Computed values

chalcopyrite copper aluminium ditelluride
functional: derived from first-order quasi-harmonic phonons in HSE06 (with r2SCAN's k-mesh correction)
abs(mean αL − 17 × 10⁻⁶/K) at 300 K (HSE06): 7.27 ppm/°C

Mg₂Te₃Zn (space group Cc, No. 9)
functional: derived from first-order quasi-harmonic phonons in HSE06 (with r2SCAN's k-mesh correction)
abs(mean αL − 17 × 10⁻⁶/K) at 300 K (HSE06): 10.37 ppm/°C

chalcopyrite silver aluminum ditelluride
functional: derived from first-order quasi-harmonic phonons in HSE06 (with r2SCAN's k-mesh correction)
abs(mean αL − 17 × 10⁻⁶/K) at 300 K (HSE06): 8.32 ppm/°C

CdMg₂O₃ (space group Cmc2₁, No. 36)
functional: derived from first-order quasi-harmonic phonons in HSE06 (with r2SCAN's k-mesh correction)
abs(mean αL − 17 × 10⁻⁶/K) at 300 K (HSE06): 12.08 ppm/°C